DFT results

Task: estimate the r²SCAN+rVV10 result for Bi2Sn2S5 (P-3m1).
Answer: theoretical density 5.94 g/cm3, energy above the lowest-energy combination of other phases 58 meV atom⁻¹ and cohesive energy (E$_{coh}$) 3.47 eV/atom

Task: estimate the HSE result for WSiO$_5$ (C2/c).
Answer: theoretical bandgap 3.91 eV

Q: What does HSE give for K$_3$VO$_4$ (P2$_1$3)?
A: The theoretical minimum direct band gap is 5.74 eV.

Task: estimate the HSE06 with spin-orbit coupling where it matters, averaged at 300 K, over all directions result for YAl$_3$N$_4$ (Cm).
Answer: ⟨m$_h$*⟩ (HSE06) 2.90 m₀